First-principles data

1. Ti2AlN in P63/mmc, Os diffusion by exchange with a vacancy, on the Al sublattice, in a pair with one Al vacancy: optB86b-vdW on r2SCAN geometries (remark: the same calculation in r2SCAN missed its lab check) extrinsic diffusion activation energy (fixed vacancy concentration) 0.93 eV
2. bulk SnF4 crystal in I4/mmm, etch reaction SnF4(s) + 3 CH3OH(g) → SnF(OCH3)3(g) + 3 HF(g): rev-vdW-DF2//r2SCAN+rVV10 (remark: only r2SCAN+rVV10 has a lab check's verdict) energy of the overall reaction per atom removed 2.20 eV
3. Zn_In defect near the interface between amorphous HfO2 and the amorphous In2O3 beneath it, a-In2O3 side of interface 1, d = 3.1 Å: HISS (remark: one site in one model; includes a wider rearrangement of the stack; involves a charge at which the stack's own anions bond to each other; the same calculation in HSE06 missed its lab check) thermodynamic transition level ε(+1/-1) relative to the valence band maximum of amorphous In2O3 1.89 eV
4. SiH2CH3/TaSi2(10-12) (Si-terminated, Si precoverage 11.8 nm⁻²), 1.53 nm² surface supercell: rev-vdW-DF2 (remark: this method missed its lab check on clean surfaces) formation energy (gas-phase references: CH4, SiH4, H2) -0.70 eV, change in adsorption energy relative to the clean surface (positive = weaker binding) 0.13 eV
5. atomic F adsorbed on Si-terminated C54-TiSi2(111) precovered with 13.2 F per nm², 1.36 nm² cell: r2SCAN+rVV10//rev-vdW-DF2 (remark: the same calculation in rev-vdW-DF2 missed its lab check on clean surfaces; the surface itself rearranges; the layer rearranges into a lower form than its reference; the layer has a lower arrangement that the search missed; the search may have missed a lower arrangement of the layer; may include a further rebuilding of the surface; the layer is metastable) surface binding energy of the adsorbate, Eb (negative if bound) -6.00 eV
6. hydroxyl-covered wurtzite-type ZnO(0001) bearing 5.6 bridge-bonded OH groups per square nanometer, In atom (in CH3In; bonded to C, and to 3 O of the surface) of the adsorbed product of the step O-H* + O-InMe2* → (O)2InMe* + CH4 (earlier: InMe3 binds at O-H and loses Me as CH4), surface concentration Γ = 0.92 nm⁻²: HSE06 ΔSCF on r2SCAN+rVV10 geometries (remark: not checked against measurements; the slab has an unscreened polarization field; the product may have lower forms) binding-energy shift ΔEB of the In 3d5/2 peak from In with 3 C neighbours in trimethylindium vapour -2.82 eV
7. the reaction Hf(NH3)I3* → Hf(NH2)I3* + H* on Hf/N-terminated HfN(100): r2SCAN+rVV10//rev-vdW-DF2 (remark: the same calculation in rev-vdW-DF2 missed its lab check; the barrier may be too low, as DFT didn't follow the whole path) forward barrier Ea,fwd, referenced to the adsorbed reactant 0.36 eV
8. β-silicon nitride, Si-on-N antisite defect paired with a Si-on-N antisite defect, charge -1, spin 1/2, on the N site with 3 Si at a mean 1.73 Å and the N site with 3 Si at a mean 1.73 Å, about C1 symmetry, nucleus: N with 3 Si at 1.69 to 1.77 Å, 1.77 Å from the atom with the most spin: r2SCAN on HSE06 geometries (remark: this charge is never the stable one) ¹⁴N quadrupole coupling constant e²qQ/h -1.22 MHz, Voronoi atomic spin population ρ 0.126 electrons
9. GaN in P63mc, recoiling Ga atom, wurtzite structure, bonded to 4 N, 192-atom cell at 0 K, kicked along [0.91 -0.22 -0.69 -1], 48° from pointing at a bonded neighbour, on a line that passes 0.9 Å from the N atom 4.5 Å ahead: r2SCAN molecular dynamics (remark: not checked against measurements; from the kinematics of one head-on collision with a free atom) kinematic threshold energy Eth of incident H ions for any lasting lattice damage 505 eV, kinematic threshold energy Eth of incident He ions for any lasting lattice damage 138 eV, kinematic threshold energy Eth of incident B ions for any lasting lattice damage 61.1 eV, kinematic threshold energy Eth of incident F ions for any lasting lattice damage 42.2 eV, kinematic threshold energy Eth of incident Ar ions for any lasting lattice damage 30.7 eV, kinematic threshold energy Eth of incident As ions for any lasting lattice damage 28.4 eV
10. α-cristobalite SiO2(101) surface with 4.9 single silanol groups per nm², band of the symmetric C-H stretch of CH3 bonded to Si (3 modes per cell) at the reacting site before the step O-SiMe3* + ZrCl4 → O-ZrCl3* + SiMe3Cl (earlier: SiMe3(NMe2) binds at O-H and loses NMe2 as HNMe2), 1.6 nm² supercell: r2SCAN+rVV10 mean internuclear distance r of the bonds taking part in the stretch 1.095 Å, Cartesian force constant of the bonded pair projected onto the bond axis 30.0 eV/Å²
11. cubic yttrium oxide in Ia-3, Zr substituting for Y paired with F substituting for O, ground-state structure at each charge state q: r2SCAN (remark: not checked against measurements) transition level ε(0/−) measured from the VBM 4.49 eV, rate of change with pressure of ET − EV for the (0/-1) level 18 meV/GPa, pressure coefficient of EC − ε(0/-1) 9 meV/GPa
12. amorphous multicomponent oxide with In, Ga and Zn cations in a mole ratio of 1:1:4, Zn atom (bonded to 4 O; 3.41 Å from the defect) at interstitial H (charge -1; as H on metal; nearest metals Zn at 1.6 Å, Zn at 1.8 Å, Zn at 2.7 Å, Zn at 3.0 Å and Ga at 3.1 Å): HSE06 on r2SCAN geometries (remark: such values missed their lab check; a learned potential made the glass; usually not the lowest form at this charge) electric quadrupole interaction constant C_Q(⁶⁷Zn) -22.9 MHz
13. monoclinic HfO2 in P21/c, Sr on Hf's site next to Ta on Hf's site, charge -1, atom: Sr with 7 O at 2.28 to 2.46 Å, part of the defect: r2SCAN ground-state partial charge on strontium from Bader analysis 1.58 e
14. amorphous Ga-Zn oxide (Ga:Zn = 1:2), Zn atom (neighbours O at 1.94, 1.97, 1.99 and 2.02 Å; nearest metal Zn at 2.72 Å; 4.17 Å from the defect) at an O vacancy with one H 2.1 Å away (charge 0; as H on metal; the missing O was bonded to 1 Ga and 3 Zn; the metals nearest to the vacant site are Ga at 1.7 Å, Zn at 2.1 Å, Zn at 2.4 Å, Zn at 2.4 Å and Zn at 3.3 Å): HSE06 on r2SCAN geometries (remark: not checked against measurements; a learned potential made the glass; it may ionize in a larger cell; the isotropic part lacks core polarization; this form is never the stable one in HSE06) Fermi contact term a_iso for ⁶⁷Zn 25.9 MHz, smallest-magnitude principal value of the ⁶⁷Zn hyperfine tensor 24.9 MHz, intermediate-magnitude principal component of the zinc-67 hyperfine interaction 25.2 MHz, largest-magnitude principal value of the ⁶⁷Zn hyperfine tensor 27.7 MHz
15. polar orthorhombic Hf0.5Zr0.5O2 (space group 29) with cation-site Sc at 12.5% and compensating O vacancies on 3.12% of the O sublattice, uniform cation-plane-crossing switching path through Pbcm (oxygen crosses), (111) film, ε_biax = +2%, one quasirandom Hf14Zr14Sc4O62 cell: LDA (remark: not checked against measurements; the polar phase is strongly distorted) ΔEsw (switching barrier) 147.8 meV per formula unit, energy difference between the reversed and initial states at fixed dopant positions -0.2 meV per formula unit, half the switched polarization along c 86.5 μC/cm²
16. one He atom on free-standing graphene with a trivacancy, at the transition state for permeation: rev-vdW-DF2 on r2SCAN+rVV10 geometries (remark: the spin state depends on the k-mesh) total spin magnetic moment 1 μ_B
17. diffusion of the pair of substitutional B and a vacancy on Si sites along the (110) twin boundary in MnP-type NiSi: PBEsol (remark: not checked against measurements) ΔE_seg (reference: same defect in bulk NiSi, negative = segregation favored) -1.07 eV
18. CuAl2 (copper dialuminide) in I4/mcm, C16-type, [100] tensile loading, transverse and shear stresses relaxed: RPBE (remark: not checked against measurements) nominal tensile strain at the stress maximum 11.2 %
19. second transition state in the aqueous cleavage of the Si-O bond of Si(OSiH3)2(O⁻)-OSiH3 (a cluster model of SiO2 in an alkali) by HF2⁻, 3 further explicit waters, etchant at 1 mol/L, associative path; at this point: Si-O breaks: B3LYP-D4/C-PCM (remark: continuum solvation is poor at so high a charge) d(Si–O) for the bond to the leaving group 2.419 Å, magnitude of the imaginary frequency ν‡ 161 cm⁻¹
20. hydrogen-assisted abstraction Rh(CH2CHCH2)3* + H* → Rh(CH2CHCH2)2* + CH3CHCH2* on Rh(211) precovered with 11.2 H per nm², 1.78 nm² surface supercell: optB88-vdW//rev-vdW-DF2 (remark: the same calculation in rev-vdW-DF2 missed its lab check on clean surfaces' barriers; a lower path, on which other bonds change too, may exist; the clean surface's value is doubtful; the barrier may be too low, as DFT didn't follow the whole path; the clean surface's cell may differ in width; it binds differently on the clean surface) transition-state destabilization relative to the clean surface, both energies referenced to the gas (positive = less stable) 1.38 eV
21. sapphire (alumina), O vacancy paired with F substituting for O, total spin moment of 1 μB in the +2 charge state and 0 μB in the +1 charge state: HSE06 (remark: the pair isn't bound at some charges) configuration-coordinate difference ΔQ between the q = +2 and q = +1 equilibrium geometries 1.97 amu^½ Å, ΔR_max between charge states +2 and +1 0.22 Å
22. bare Ta(110), surface Ta atom (bonded to H and 10 Ta; level with the adsorbate-free surface's top heavy atom; one of 2 alike) beside reacted iPrOH (split into C3H7O (on Ta) and H (on Ta)), coverage 0.81 per nm²: r2SCAN on r2SCAN+rVV10 geometries (remark: other products may be lower) Bader effective charge of tantalum in the ground state 0.07 e, net Bader charge of the core-ionized tantalum atom, core-hole charge included -0.62 e, range of initial-state Ta 4f7/2 core-level shifts among like atoms (max − min) 0.05 eV
23. polar orthorhombic Hf0.5Zr0.5O2 (space group Pca2_1) with 12.5% of the cations replaced by La and 6.25% of the anions replaced by F, 0 GPa, Hf14Zr14La4O60F4 quasirandom supercell, single configuration, single domain, 1-axis on the long axis, 3-axis on the polarization vector as defined from cubic fluorite: HSE06 (remark: not checked against measurements) piezoelectric coefficient d33 -1.7 pm/V, piezoelectric coefficient d31 -7.4 pm/V, piezoelectric coefficient d32 -0.8 pm/V, piezoelectric coefficient d15 -5.3 pm/V, piezoelectric coefficient d24 6.5 pm/V, clamped-film piezoelectric coefficient d33,f along c -3.72 pm/V
24. tetragonal SrTiO3 in I4/mcm, Tc on Ti's site, charge +1, spin 1, about C1 symmetry, nucleus: O with 1 Tc at 1.89 Å, 1 Ti at 2.09 Å and 2 Sr at 2.70 to 2.72 Å, 1.89 Å from the atom with the most spin, mean of 2 alike: r2SCAN on HSE06 geometries (remark: some of the distortion may be the host's own; in a test radical the isotropic part was over 25% off the all-electron value) isotropic part of the ¹⁷O hyperfine tensor -3.86 MHz, anisotropic part b of the ¹⁷O hyperfine interaction (A∥ = a_iso + 2b) -7.48 MHz